Computed values

SiH3SiH2SiH2 adsorbed on Ti5Si3(0001) exposing both Si and Ti atoms was studied in r2SCAN+rVV10//rev-vdW-DF2 (remark: the same calculation in rev-vdW-DF2 missed its lab check; run without spin, with rev-vdW-DF2's change with spin added; the program warned about an electronic state; an adsorbate has partly split; some starts fell apart, so it may be short-lived), where its formation energy (reference species: SiH4(g), H2(g)) equals -3.19 eV.